Calculated properties

Crystal & Case & Method & Remark & ¹⁷O NMR quadrupolar coupling parameter C_Q [MHz] & Electric-field-gradient (EFG) asymmetry η \\
\hline
amorphous In-Ga-Zn oxide (In:Ga:Zn = 3:2:1) & O atom (bonded to 3 In and 1 Ga; 2.60 Å from the defect) at interstitial H (charge -1; as H on metal; nearest metals In at 1.8 Å, In at 1.9 Å, In at 2.7 Å, In at 3.0 Å and Zn at 3.2 Å) & r2SCAN & such values missed their lab check; a learned potential made the glass; usually not the lowest form at this charge & 4.44 & 0.50 \\
non-crystalline In-Ga oxide of metal composition In:Ga = 1:2 & O atom (bonded to 3 In and 1 Ga; to 2 In and 1 Ga without the defect; 2.58 Å from the defect) at interstitial H (charge -1; as H on metal; nearest metals Ga at 1.8 Å, In at 2.0 Å, In at 2.1 Å, Ga at 3.0 Å and Ga at 3.6 Å) & r2SCAN & such values missed their lab check; a learned potential made the glass; usually not the lowest form at this charge & -2.07 & 0.11 \\